Computed values

DFT-LDA predicts that Y2PdPtAu2Ag2 (C222) (remark: doubtful: it includes the strain energy of another functional's geometry) has an enthalpy of formation of -0.67 eV atom⁻¹.

PET-OMAD-S (machine-learned potential) predicts that TiIrGe (P63/mmc) has a compression modulus of 192 GPa.

PET-OMat-S (machine-learned potential) predicts that W2RuN (P-6m2) has a volume of 12.8 Å³ per atom.

GGA-PBEsol gives AgAlSe2 (P3m1) (remark: without LO-TO splitting) a highest phonon wavenumber at q = 0 (without LO–TO splitting) of 360 cm⁻¹.

r2SCAN meta-GGA predicts that BiSbO3 (Pna21) (+3% uniaxial strain along [100], other dimensions held) has a mean NN distance of 2.020 angstrom, a shortest Sb nearest-neighbour distance of 1.967 angstrom and a first-shell Sb bond distance (max.) of 2.016 angstrom.

WC predicts that Ca3PBr3 (Pm-3m) (-0.5% uniaxial strain along [001]) has a ΔE vs. the undeformed cell of 0.203 meV per atom and a uniaxial stress (tension positive) of -0.472 GPa.

MACE-MPA-0 (machine-learned potential) predicts that Sc2SeP (P63/mmc) has an enthalpy of formation of -1.65 eV atom⁻¹.

vdW-DF-C09 predicts that Cd2HgSe2S (Cm) has a hole effective mass (harmonic mean over directions) of 0.121 mₑ.

GGA-PBEsol gives A15 Mo3Pt (Pm-3n) a highest zone-center phonon frequency of the computed cell of 273.0 cm⁻¹, a Poisson's ratio νH in the Hill approximation of 0.352, a longitudinal acoustic velocity (polycrystalline average) of 5.651 km/s, a transverse sound velocity vt of the polycrystalline aggregate of 2.702 km/s and a Debye characteristic temperature from elastic data of 365.0 K.

rev-vdW-DF2 gives ScTiIr2 (Cmmm) a volume of 15.6 Å³ per atom.

GGA-PBEsol gives Cd4Zn3S6Se (R3m) a volume of 22.7 Å³ per atom.

EAM (force field) predicts that Al4CoNi (P2/m) has a volume of 15.3 Å³ per atom.

MGGAC gives BaPtCu (P-6m2) (on the lattice of BaPtZn) an average DOS within approximately ±0.2 eV of the Fermi level of 0.370 states/eV per atom and a Fermi-surface average of vF of 6.513 10⁵ m/s.

PBEsol+D3(BJ) gives Cd4Zn2SSe5 (P3m1) a hole effective mass (harmonic mean over directions) of 0.261 mₑ.

OFR2 predicts that AgCu (Pm-3m) has a calculated E_gap of 0.00 eV.

r2SCAN meta-GGA predicts that Ba2SrH3O3Br3 (R3) (+2% uniaxial strain along [11-20]) has a ΔE vs. the undeformed cell of 0.979 meV per atom and a uniaxial stress (tension positive) of 0.753 GPa.

rVV10+U gives Cr4Se5S3 (Cm) an electron effective mass of 1.27 mₑ.

r2SCAN meta-GGA predicts that ScTi3N4 (Pm-3m) has a volume of 9.9 Å³ per atom.

r2SCAN meta-GGA gives ordered In0.5GaAl0.5NAs (Pm) a volume of 17.3 Å³ per atom.

rev-vdW-DF2 predicts that ordered CaGeTe0.5Se1.5 (Pm) has a volume of 26.3 Å³ per atom.

r2SCAN meta-GGA gives Sr2CaPd3Si6 (C2/m) (remark: doubtful: it relaxed to a cell whose proportions differ from the given one's by over 8%) a volume of 20.3 Å³ per atom.

HSE06 hybrid DFT predicts that Pb3SO4I2 (Amm2) has an electron effective mass of 0.43 mₑ.

SCAN+rVV10 gives InAl3Sb2As2 (Cm) (remark: doubtful: the gap is so narrow that the bands may be inverted) an electron effective mass of 0.10 mₑ.

vdW-DF3-opt2 gives Zn2Al (I4/mmm) an average DOS within approximately ±0.2 eV of the Fermi level of 0.269 states/eV per atom and a Fermi-surface average of vF of 13.38 10⁵ m/s.